First-principles data

HfSn2S3Se3, freestanding sheet by HISS => theoretical widest gap near the Fermi level 1.610 eV, theoretical gap between filled and empty levels 1.610 eV
CuBiO2 (space group #71), P_{O} center, on 1 of 16 sublattice sites by hybrid DFT (HSE06) (remark: doubtful: it includes the strain energy of another functional's geometry) => substitution energy 3.93 eV
Mn3Co3Si2 (space group R3m) by HSE03 => theoretical band gap 0.00 eV
YNiSiN (100) (space group #129), 5.4 Å slab by r2SCAN+rVV10 (remark: doubtful) => density of states within about 0.2 eV of the Fermi level 0.488 states/eV per atom
NaTlO2 (space group #141) by SevenNet-l3i5+D3(BJ) (machine-learned potential) => volume 13.6 Å³ per atom
TiSn2S2Se4 (space group #164), I_{Se} center (next to 3 Ti), on 1 of 16 sublattice sites by DFT (LDA) (remark: doubtful: the moment doesn't fit the electron count, so bands are partly filled on this k-mesh) => net spin moment of the cell 0.602 μB, largest spin moment on one atom 0.127 μB
CdHgTe2 (110) (space group #122), 13.8 Å slab by HISS => theoretical smallest direct gap 1.650 eV
Fe2Co2Al7 (010) (space group #12), 7.4 Å slab by hybrid DFT (HSE06) => density of states within about 0.2 eV of the Fermi level 0.168 states/eV per atom, spin polarisation near the Fermi level 70.43 %, largest spin moment on one atom 2.490 μB
CrSeI (space group #11) by HSE12s => theoretical band gap 1.42 eV
FrK2Ag3Bi2 (space group #166) by DFT (r2SCAN) => hole mass (harmonic mean over directions) 0.485 m_e, shear modulus (Hill average) 10.55 GPa, Young's modulus (Hill average) 26.67 GPa, elastic constant C11 31.86 GPa, elastic constant C12 12.81 GPa, elastic constant C13 13.43 GPa
La6Sb3As2Te (space group #12), V_{La}^{0} center (next to 3 As and 3 Sb), 36 atoms per supercell by hybrid DFT (HSE06) => density of states within about 0.4 eV of the Fermi level 0.152 states/eV per atom
TiGeO4 (001) (space group #14), 4.9 Å slab by AM05 => ionization energy 6.74 eV
In4P2AsSb (space group Pmm2), O substituting for P (site 3 of 3), 1 in 8 by DFT (r2SCAN) (remark: doubtful) => substitution energy -0.88 eV
CaNbRh (space group #129), Ba_{Ca} center, on 1 of 8 sublattice sites by DFT (r2SCAN) => lattice constant a 3.240 Å, lattice constant c 12.53 Å, mean distance from the doped site to its 9 nearest neighbours 3.434 Å, change in volume per atom 1.989 %
pyrochlore In2Ge2O7, Mn_{Ge} center, on 1 of 8 sublattice sites by hybrid DFT (HSE06) => theoretical widest gap near the Fermi level 3.205 eV, theoretical gap between filled and empty levels 3.205 eV, net spin moment of the cell 3 μB, largest spin moment on one atom 2.769 μB; vs expt.: undoped In2Ge2O7 (C2/m): band gap 4.43 eV
stannite-type Cu2ZnSnS4, Na_{Zn} center, on 1 of 4 sublattice sites by hybrid DFT (HSE06) (remark: doubtful: it includes the strain energy of another functional's geometry) => substitution energy 0.93 eV
SrCaSi2N2 (space group #11) by N12 => theoretical band gap 0.00 eV
AgCuAl (space group I4mm), (100) surface, 4.7 Å film by EAM (force field) => surface energy 1.27 J/m²
ZrRuIn (010) (space group #63), 11.8 Å slab by DFT-PBEsol => density of states within about 0.2 eV of the Fermi level 0.822 states/eV per atom
Ti3AsSe3 (0001) (space group #176), 7.0 Å slab by DFT-PBEsol => electron affinity 4.45 eV
Sr2SiO4 (001) (space group #70), 12.9 Å slab by r2SCAN+D4 => ionization energy 6.02 eV
Y4Sn3Si5 (space group C2) by HISS => density of states within about 0.4 eV of the Fermi level 0.325 states/eV per atom
SrV4O10 (space group P-1) by DFT-PBEsol => largest spin moment on one atom 0.449 μB
Ta2PdS6 (space group #12), Ir_{Ta} center, on 1 of 6 sublattice sites by r2SCAN+D3(BJ) (remark: doubtful: the average over energy may be far from the value at the Fermi level itself, and can even change the other way) => density of states within about 0.4 eV of the Fermi level 0.109 states/eV per atom